DFT results

We ran LAK on r²SCAN geometries on a Zn atom (bonded to 4 O at 1.94 to 1.98 Å) in amorphous InGaZnO4 of low density (5.53 g/cm³) (defect-free, quenched sample 6) (remark: such values missed their lab check; a learned potential made the glass) and found that its ⁶⁷Zn NMR quadrupolar coupling parameter C_Q is -7.7 MHz.